DFT results

| compound | space group | system | theory | remark | result |
|---|---|---|---|---|---|
| HfTiMo2Si4 | C2/m | (100) surface, 6.3 Å film | r2SCAN meta-GGA | - | surface formation energy 2.27 J/m² |
| Ta2NbVO10 | Pm | - | DFT (PBE) | - | heat of formation -2.63 eV/atom |
| SnPbSeTe(11$\bar{2}$0) surface | R3m | film thickness 4.4 Å | DFT (PBEsol) | - | ionization potential 4.66 eV |
| Ti$_{3}$WO$_{8}$ | Cmmm | - | r²SCAN+rVV10 | doubtful | density of states within about 0.4 eV of the Fermi energy 0.477 states/eV per atom |
| ordered PtGe$_{0.25}$Si$_{0.75}$ | Pm | Sb substituting for Si (site 2 of 3), on 1 of 12 sublattice sites | DFT (PBE) | - | density of states within about 0.4 eV of the Fermi energy 0.285 states/eV per atom |
| palladium ditelluride | Pa$\bar{3}$ | Pt substituting for Pd, on 1 of 8 sublattice sites | HSE06@PBE | doubtful | calculated E$_{gap}$ (HOMO-LUMO) 0.074 eV |
| epsilon-elemental iron(0001) surface | - | film thickness 9.5 Å | DFT (PBE) | doubtful | density of states within about 0.2 eV of the Fermi energy 1.771 states/eV per atom |
| Ag2LiZn | P4/mmm, tetragonal | - | DFT (PBEsol) | - | cell volume per atom 14.9 Å³/atom |
| Zr$_{3}$Hf$_{3}$C$_{2}$N$_{2}$ | P1 | Se substituting for N (next to 4 Hf and 2 Zr), on 1 of 6 sublattice sites | PET-OMat-S (machine-learned potential) | - | energy of substitution 3.22 eV |
| InGaAlP3 | P3m1 | neutral Al vacancy (site 2 of 2), 36-atom cell, from the pure elements | DFT (PBEsol) | - | formation energy E$_{f}$ 4.92 eV |
| ruthenium metal(10$\bar{1}$0) surface | - | film thickness 14.1 Å | RPBE | doubtful: it includes the strain energy of another functional's geometry | surface formation energy 2.93 J/m² |
| BaPSe$_{3}$(010) surface | P2$_{1}$/c | film thickness 4.1 Å | PBE+D3 | - | workfunction 4.32 eV |